Simulation summary

We ran PBEsol on a neutral C interstitial (C_i) in RuCuAl4 in P4/mmm, No. 123 (24 atoms/cell) and found that its density of states within about 0.4 eV of the Fermi energy is 0.338 states/eV per atom. When pyrite iridium oxide is calculated with r2SCAN, the density of states within about 0.4 eV of the Fermi energy is 0.614 states/eV per atom.